Computed values

| Compound | Case | Method | Remark | O 1s binding energy shift in the initial-state approximation, relative to the O mean in the pristine film [eV] | Initial-state ΔBE(O 1s) vs. the same atom without the defect [eV] |
|---|---|---|---|---|---|
| low-density non-crystalline InGaZnO4 (mass density 5.53 g/cm³) | O atom (bonded to 3 Ga; 2.73 Å from the defect) at an O vacancy holding two H (charge +2; as one H on metal and a hydroxyl; the missing O was bonded to 1 In and 2 Ga; nearest metals Ga at 1.7 Å, In at 2.2 Å, Ga at 2.5 Å, Zn at 3.0 Å and Ga at 3.5 Å) | r²SCAN | not checked against measurements; a learned potential made the glass; without the cell's charged background, about 0.2 eV higher per unit of positive charge; with the core hole its sign may differ | 0.81 | 0.06 |